Calculated properties

Fe4HfMnO8 [F-43m]; PBEsol (remark: not the ground state; doubtful: the cell and its end members may not have kept one structure); energy of mixing from Fe2HfO4 and Fe2MnO4 in the Fd-3m structure: 36.41 meV/atom